3C-SiC (F-43m), Fe on Si's site, net spin 4 μB at charge 0 and 5 μB at charge -1
functional: r²SCAN + one-dimensional multiphonon theory with HSE06 coupling
remark: from an extrapolated curve; other routes probably dominate; such values missed their lab check badly, and real capture can be far faster
hole capture cross-section σp at 300 K via direct multiphonon emission, defect charge q = -1 before capture: 2.4e-16 cm²